At the PBEsol on HSE06 geometries level, Si on In's site next to a vacancy of P in zinc-blende InP in F-43m (charge +1, spin 1/2, about Cs symmetry, nucleus: In with 4 P at 2.54 to 2.61 Å, 4.03 Å from the atom with the most spin, mean of 2 alike) shows a net spin on the atom (in its Voronoi cell) of 0.029 electrons.
At the r2SCAN + one-dimensional multiphonon theory with HSE06 coupling level, a vacancy–P defect pair (V_Si–P_Si) in 4H-SiC in P6_3mc, no. 186 (Si(h) and Si(k) sites, total magnetization 2 μ_B (q = -1) and 1 μ_B (q = -2)) (remark: from an extrapolated curve; other routes probably dominate; such values missed their lab check badly, and real capture can be far faster) shows a direct multiphonon capture cross-section at 300 K (hole capture at charge -2) of 9.4e-24 cm².
According to r2SCAN+rVV10//rev-vdW-DF2, SiH3N(CH3)2* dissociation to N(CH3)2* and SiH3* on the Si-terminated TaSi2(10-12) surface at a precoverage of 7.9 Cl nm⁻² (A = 1.53 nm²) (remark: the same calculation in rev-vdW-DF2 missed its lab check on clean surfaces' barriers; the layer has a lower arrangement that the search missed; the surface itself rearranges; the layer rearranges into a higher form than its reference, and a lower one may exist; may include a further rebuilding of the surface; any barrier to entering the layer is left out) has an energy of the transition state relative to the gas-phase reactant of 0.11 eV.
At the RPBE//rev-vdW-DF2 level, the reaction ZrI* + H* → Zr* + HI* on Si-terminated ZrSi2(021) (axes c < a < b) (remark: the path's real top is probably higher; probably too high; only an estimate, as no saddle converged; the top lies below the separated reactants or products) shows an activation barrier from the separately adsorbed reactants of 2.45 eV.
According to r2SCAN ΔSCF on r2SCAN+rVV10 geometries, a C atom (in C2H6N; bonded to 3 H and N; one of 2 alike) of the adsorbed product of the step SiMe2(NMe2)2 → SiMe2(NMe2)* + NMe2* on bare TiN(100) surface (at a coverage of 0.86/nm²) (remark: not checked against measurements; the product may have lower forms) has an initial-state part of the C 1s shift (relative to C bonded to 3 H and N in gaseous SiMe2(NMe2)2, after adding the adsorbate-free surface's work function) of -0.13 eV.
At the DFT-r2SCAN level, the O atom (of those within 4 Å) whose 1s level changes most at an O vacancy (charge 0) in non-crystalline Ga-Zn oxide of metal composition Ga:Zn = 1:5 (remark: such values missed their lab check; a learned potential made the glass; some sites include a lasting rearrangement of the glass) shows a size of the quadrupole coupling C_Q of ¹⁷O (mean over 28 sites) of 3.42 MHz, a size of the quadrupole coupling C_Q of ¹⁷O (lowest of 28 sites) of 1.63 MHz, a size of the quadrupole coupling C_Q of ¹⁷O (highest of 28 sites) of 5.43 MHz, a scatter (1σ) of the size of the quadrupole coupling C_Q of ¹⁷O (over 28 sites) of 0.99 MHz, a size of the quadrupole coupling C_Q of ¹⁷O (mean over the 8 sites where it's bonded to 1 Ga and 2 Zn) of 4.24 MHz and a size of the quadrupole coupling C_Q of ¹⁷O (mean over the 6 sites where it's bonded to 1 Ga and 3 Zn) of 3.05 MHz.
At the r2SCAN+rVV10 level, the Zn monomer at an A step (square microfacet) on Hf(0001) (remark: this method missed its lab check on metal adatoms; the program warned about an electronic state; the slab's magnetism may be an artefact) shows an adsorption energy at the step's foot, from the free atom (negative if bound) of -2.446 eV.
According to ωB97M-V/SMD//B3LYP-D4, the aqueous cleavage of the Si-O bond of Si(OH)2F-OH by H3PO4 with H3O⁺ (3 further explicit waters, etchant at 1 mol/L, its parts already together, associative path) (remark: this method missed its lab check) has a Gibbs energy of the reactant complex relative to the separated reactants (25 °C) of 21.9 kJ/mol, a Gibbs energy of the first transition state relative to the separated reactants (Si-O forms, 25 °C) of 46.4 kJ/mol, a Gibbs energy of the first intermediate relative to the separated reactants (adduct, 25 °C) of 35.1 kJ/mol, a Gibbs energy of the second transition state relative to the separated reactants (H transfer, 25 °C) of 48.0 kJ/mol, a Gibbs energy of the second intermediate relative to the separated reactants (adduct, 25 °C) of 34.9 kJ/mol and a Gibbs energy of the third intermediate relative to the separated reactants (adduct, 25 °C) of 31.6 kJ/mol.
According to DFT-PBEsol, randomly placed Sb atoms on Cu sites in Cu in Fm-3m, no. 225 (concentration of 12.0 per 100 host sites) (remark: the lattice partly rebuilt itself on relaxing; a cell changed shape, which a film might not allow) has a root-mean-square displacement of the atoms from their lattice sites of 0.30 Å and a largest principal strain against the perfect crystal at equal volume (in any cell, uncertain by up to 2 points) of 6.0 %.
At the LAK ΔSCF on r2SCAN geometries level, an In atom (with a share of the trapped electrons; neighbours O at 2.16, 2.27, 2.27 and 2.36 Å; nearest metal In at 3.04 Å; 1.6 Å from the defect) at an O vacancy with one H 2.3 Å away (charge -1; as H on metal; the missing O was bonded to 2 In and 1 Zn; the metals nearest to the vacant site are In at 1.6 Å, In at 1.8 Å, Zn at 2.3 Å, Zn at 2.8 Å and Zn at 3.3 Å) in amorphous In-Ga-Zn oxide (In:Ga:Zn = 2:1:2) (remark: not checked against measurements; a learned potential made the glass; metals trap two of the electrons, and in HSE06 such forms are almost never as stable as charge +1; without the cell's charged background, about 0.2 eV higher per unit of positive charge) shows a core-level In 3d binding-energy shift (relative to its element's mean in the defect-free film) of -0.06 eV.
According to RPBE+D4, the Mo(110)/double-layer graphene coincidence interface containing W (one solute atom per 1.12 nm², matched at 16:22 surface cells, rotated by 6.2°, graphene strained by -0.1% and -2.6%) (remark: the same calculation in r2SCAN missed its lab check; an idealized interface, with no sites tried inside the graphene; its dispersion energy is unsure; its electronic state is unsure) has a Rice-Wang change in the work of separation per solute atom (negative if embrittling) (solute on the Mo fracture surface) of 0.04 eV.
According to r2SCAN on HSE06 geometries, C on O's site next to interstitial K in alpha-quartz SiO2 in P3221 (charge 0, spin 1/2, about C1 symmetry, nucleus: Si with 3 O at 1.61 to 1.62 Å and 1 C at 1.82 Å, 1.82 Å from the atom with the most spin) (remark: the isotropic part lacks core polarization) has an isotropic ²⁹Si hyperfine coupling a of 46.2 MHz and an axial ²⁹Si hyperfine coupling b (A∥ = a + 2b) of -1.15 MHz.